Compound	Case	Functional	Remark	Binding energy E<sub>b</sub> of the ruthenium 3d5/2 level with respect to the Fermi energy after calibration to one experimental line [eV]	Ru 3d5/2 chemical shift referenced to the substrate's own Ru 3d5/2 line [eV]
pristine Ru(0001)	surface Ru atom (bonded to H and 9 Ru; level with the adsorbate-free surface's top heavy atom) beside intact adsorbed SiH3(NiPr2), coverage 0.99 per nm²	RPBE ΔSCF on r²SCAN+rVV10 geometries	its lab check passed, but had no case like this; at best metastable, as a reacted form is lower	279.67	-0.33